When an H atom (neighbours Ga at 1.61 Å (which has 3 O), Zn at 1.94 Å (4 O); nearest O at 2.64 and 2.75 Å) at an O vacancy holding one H (charge +1; as H on metal; the missing O was bonded to 1 In, 1 Ga and 2 Zn; nearest metals Ga at 1.9 Å, Zn at 2.3 Å, Zn at 2.4 Å, In at 2.5 Å and Zn at 3.2 Å) in amorphous InGaZnO4 is calculated with LAK on r²SCAN geometries (remark: such values missed their lab check, which had only other elements; a learned potential made the glass), the nuclear quadrupole coupling constant C_Q of ²H is 0.072 MHz and the asymmetry parameter of the nuclear quadrupole interaction is 0.18.